DFT results

rhombohedral graphite (carbon) [#166], ultrathin sheet, 3L by vdW-DF -> cleavage energy E_cl 0.66 J m⁻²
ordered GaTe0.5Se0.5 [#160], ultrathin sheet, 3L by PET-MAD-S 1.6+D3(BJ) (machine-learned potential) -> cleavage energy E_cl 0.32 J m⁻²
ordered WSe1.5S0.5 [#8], ultrathin sheet, 2L by PET-OMAD-S+D3(BJ) (machine-learned potential) -> cleavage energy E_cl 0.95 J m⁻²
In6Se3Te2S [Cm], sheet, 2 layers by revPBE+D3(BJ) (remark: doubtful: it includes the strain energy of another functional's geometry) -> cleavage energy E_cl 0.48 J m⁻²
GeSe2 (germanium(IV) selenide) [#164], ultrathin sheet, 3L by PBE+D3(BJ) -> cleavage energy E_cl 0.39 J m⁻²
alpha-tin(II) oxide, ultrathin sheet, 2L by vdW-DF -> cleavage energy E_cl 0.29 J m⁻²
Cl2LaN2Nb [#160], ultrathin sheet, 1 ML by PET-OMat-S+D3(BJ) (machine-learned potential) -> cleavage energy E_cl 0.31 J m⁻²
SrH4O3 [Pmc21], sheet, 1 layer by PBE+D3(BJ) -> cleavage energy E_cl 0.61 J m⁻²
Ga3In3Se5Te [#8], ultrathin sheet, 1 ML by MACE-MPA-0+D3(BJ) (machine-learned potential) -> cleavage energy E_cl 0.29 J m⁻²
PtTe [#166], ultrathin sheet, 2L by DFT-LDA -> cleavage energy E_cl 0.67 J m⁻²
PdSe6Ta2 [#12], ultrathin sheet, 2L by PBE+D3(BJ) -> cleavage energy E_cl 0.55 J m⁻²
WS2 (tungsten(IV) sulfide) [#194], ultrathin sheet, 2L by DFT-LDA -> cleavage energy E_cl 0.20 J m⁻²
HfSSe [#8], ultrathin sheet, 1 ML by PET-MAD-S 1.6+D3(BJ) (machine-learned potential) -> cleavage energy E_cl 0.33 J m⁻²
TiS3 (titanium trisulphide) [#11], ultrathin sheet, 2L by rVV10 -> cleavage energy E_cl 0.43 J m⁻²
FeSe4Ta [#8], ultrathin sheet, 1 ML by r²SCAN+rVV10 -> cleavage energy E_cl 0.34 J m⁻²
ordered In0.5Ga0.5Se [#6], ultrathin sheet, 2L by PBE+D3(BJ) -> cleavage energy E_cl 0.31 J m⁻²
Sb2Te3 [R-3m], sheet, 2 layers by PET-OMat-S+D3(BJ) (machine-learned potential) -> cleavage energy E_cl 0.39 J m⁻²
MgZnCl4 [C2/m], sheet, 4 layers by SevenNet-0+D3(BJ) (machine-learned potential) -> cleavage energy E_cl 0.19 J m⁻²
beta-indium(II) selenide [#194], ultrathin sheet, 3L by PET-MAD-S 1.6+D3(BJ) (machine-learned potential) -> cleavage energy E_cl 0.30 J m⁻²
ScTe10V [#38], ultrathin sheet, 1 ML by PBE+D3(BJ) -> cleavage energy E_cl 0.38 J m⁻²
SbBr3 (antimony(III) bromide) [#148], ultrathin sheet, 2L by r²SCAN+D3(BJ) -> cleavage energy E_cl 0.16 J m⁻²
GeSb2SeTe3 [R3m], sheet, 1 layer by DFT-LDA -> cleavage energy E_cl 0.41 J m⁻²
ordered SnS1.5Se0.5 [#26], ultrathin sheet, 2L by PBE+D3(BJ) -> cleavage energy E_cl 0.34 J m⁻²
β-CdH2O2, ultrathin sheet, 4L by PBE+D3(BJ) -> cleavage energy E_cl 0.55 J m⁻²
S4Se2Sn2Ti [#8], ultrathin sheet, 2L by r²SCAN+rVV10 -> cleavage energy E_cl 0.29 J m⁻²
ordered MoS0.5Se1.5 [#11], ultrathin sheet, 2L by PBE+D3(BJ) -> cleavage energy E_cl 0.54 J m⁻²
TaSe2 [P63/mmc], sheet, 4 layers by optB88-vdW -> cleavage energy E_cl 0.43 J m⁻²
Mo4Se5S3 [Cm], sheet, 2 layers by r²SCAN+D3(BJ) -> cleavage energy E_cl 0.44 J m⁻²
MoSTe [#186], ultrathin sheet, 3L by r²SCAN+D3(BJ) -> cleavage energy E_cl 0.70 J m⁻²
BiBr6Sb [#146], ultrathin sheet, 3L by PBE+D3(BJ) -> cleavage energy E_cl 0.19 J m⁻²
As2Se3 [P21/c], sheet, 1 layer by PBE+D3(BJ) -> cleavage energy E_cl 0.43 J m⁻²
ReS6Se2W3 [#8], ultrathin sheet, 1 ML by PBE+D3(BJ) -> cleavage energy E_cl 0.61 J m⁻²